First-principles data

formula	symmetry	case	theory	P-wave modulus M as provided to AMSET [GPa]
GaPSZn	R3m, no. 160	-	strained cells' stresses (r2SCAN)	144
MgTe5Zn4	I-4, no. 82	temperature: 900, bands: hse06, carriers: holes, doping: 19	strained cells' stresses (r2SCAN)	76
CaSnI4	C2/m	-	strained cells' stresses (r2SCAN+rVV10)	25
MgP4Si2Zn	I-4, no. 82	-	strained cells' stresses (r2SCAN)	148
La6WO12	R-3	-	strained cells' stresses (r2SCAN)	204
CuIn5Te8	P-42m, no. 111	-	strained cells' stresses (r2SCAN+rVV10)	52
STeZn2	Cm, no. 8	-	strained cells' stresses (r2SCAN+rVV10)	103
Nb2SiTe4	P-1	-	strained cells' stresses (r2SCAN+rVV10)	78
SSeSr2	R-3m, no. 166	-	strained cells' stresses (r2SCAN)	92
CaCd2HgSe4	I-42m, no. 121	-	strained cells' stresses (r2SCAN+rVV10)	60
ZnGaON	Pmc21	-	strained cells' stresses (r2SCAN)	249
AsMg2N3	Cmc2_1, no. 36	-	strained cells' stresses (r2SCAN+rVV10)	246
Bi2OSe2	P4/nmm, no. 129	temperature: 300, carriers: electrons, doping: 19	strained cells' stresses (r2SCAN+rVV10)	98
Cd4SeTe3	P-43m, no. 215	-	strained cells' stresses (r2SCAN+rVV10)	63
Au3K2P2Rb	R-3m, no. 166	-	strained cells' stresses (r2SCAN+rVV10)	46
Cu2In2Te3S	C2	-	strained cells' stresses (r2SCAN+rVV10)	87
AsCuO4Pb	P-1, no. 2	-	strained cells' stresses (r2SCAN+U+rVV10)	69
KLiTe	P4/nmm	-	strained cells' stresses (r2SCAN+rVV10)	40
GeTe2	I-42d, no. 122	-	strained cells' stresses (r2SCAN+rVV10)	29
Ba2SiTe4	P2_1/m, no. 11	-	strained cells' stresses (r2SCAN+rVV10)	42
Cd3Te2Se	Cc	temperature: 600, carriers: holes, doping: 19	strained cells' stresses (r2SCAN+rVV10)	65
O2SrZn	Pnma, no. 62	temperature: 300, carriers: electrons, doping: 19	strained cells' stresses (r2SCAN+rVV10)	180
GeRb	I4_1/acd, no. 142	-	strained cells' stresses (r2SCAN)	29
Cd2P3SbSn2	C2, no. 5	-	strained cells' stresses (r2SCAN)	95